Calculated properties

When monoclinic Ag2In8Sb4As3Te3 (space group C2, No. 5) is calculated with r2SCAN meta-GGA, the ΔEf is -0.26 eV/atom.
We ran a search for surface states (r2SCAN) on cubic Sn(SO4)2 (space group Pa-3, No. 205) and found that its calculated portion of the bandgap spanned by surface states is 1.47 eV, its calculated energy by which filled surface states extend into the bandgap is 1.47 eV and its calculated in-gap extent of unoccupied surface states below the bulk CBM is 0.00 eV.
When monoclinic Sc2TiO5 (space group C2/c, No. 15) is calculated with r2SCAN meta-GGA, the density ρ is 3.95 g/cm^3, the ΔE vs. competing phases is 31 meV/atom and the energy of cohesion is 6.99 eV/atom.
We ran r2SCAN meta-GGA on monoclinic CaGa4O7 (space group P21/m, No. 11) and found that its ΔEf is -2.25 eV/atom.
When the (113) surface of Ni5AlP (space group P4/mmm) (no spin) is calculated with r2SCAN meta-GGA, the surface energy γ is 2.27 J/m².
When RbNi12CuZn9Sb2 (space group Pmm2) is calculated with r2SCAN meta-GGA, the modulus of elasticity in shear is 41 GPa and the Young modulus is 106 GPa.
When Na2TaNbTe4 (space group Pmmn) is calculated with r2SCAN+rVV10, the density ρ is 6.91 g/cm^3, the ΔE vs. competing phases is 24 meV/atom and the energy of cohesion is 4.09 eV/atom.
We ran HSE06 hybrid DFT on tetragonal W2O7 (space group I-4, No. 82) and found that its calculated electronic band gap is 3.48 eV.
When orthorhombic NiPtSi2 (space group Pmn21, No. 31) is calculated with r2SCAN meta-GGA, the ΔEf is -0.57 eV/atom.
We ran r2SCAN meta-GGA on tetragonal Ti10SiSb5 (space group I422, No. 97) (face: (0 0 1)) and found that its contribution of {001} to the surface area of the equilibrium crystal shape (ECS) is 2 %.
When triclinic Fe15O16 (space group P-1, No. 2) is calculated with r2SCAN+U+rVV10, the ΔEf is -1.47 eV/atom.
We ran DFT-LDA on trigonal RhCu3H (space group P3m1, No. 156) and found that its mean atomic volume is 9.8 Å3/atom.